When the (010) facet of NbW (space group No. 65) (11.3 Å thick film) is calculated with rMS-RPBEl, the surface energy is 2.79 J m-2.

We ran r2SCAN on a platinum-on-palladium substitution (site 2 of 2) in NaPd3Ge2 (space group No. 74) (1 out of 18) and found that its energy of substitution is -0.09 eV.

We ran HSEsol on the (110) surface of TiNbSi4 (space group C2/m) (10.2 Å film) (remark: doubtful: it includes the strain energy of another functional's geometry) and found that its surface energy is 2.02 J m-2.

When Sc2MnCo2Al (space group No. 12) is calculated with PET-OMat-S (machine-learned potential), the formation energy from the elements is -0.38 eV atom⁻¹.